DFT results

Q: What does r2SCAN ΔSCF give for a Zn atom (with a share of the trapped electrons; neighbours O at 1.97, 2.06 and 2.09 Å; nearest metal In at 2.58 Å; 2.43 Å from the defect) at interstitial H (charge -1; as a hydroxyl; nearest metals Zn at 2.4 Å, Zn at 2.5 Å, Zn at 2.7 Å, In at 3.2 Å and Ga at 3.3 Å) in low-density amorphous InGaZnO₄ (5.53 g/cm³) (remark: not checked against measurements; a learned potential made the glass; it may ionize in a larger cell; metals trap two of the electrons, and in HSE06 such forms are almost never as stable as charge +1; includes a lasting rearrangement of the glass; without the cell's charged background, about 0.2 eV higher per unit of positive charge)?
A: The ΔBE(Zn 2p) relative to the Zn mean in the defect-free film is -0.15 eV.